First-principles data

compound  case  theory  remark  charge state stable throughout the band gap of amorphous In3GaZn2O8 [e]
Ga_Al defect near the interface between amorphous Al2O3 and the amorphous In3GaZn2O8 beneath it  interface 1, depth 1.7 Å into a-Al2O3, 4 oxygen neighbors  TASK  one site in one model; shallow levels aren't counted  0.00
interstitial Zn near the interface of amorphous HfO2 on amorphous In3GaZn2O8  0.2 Å into the amorphous HfO2 from interface 2, bonded to 4 O at charge +2  HISS  one site in one model; shallow levels aren't counted  2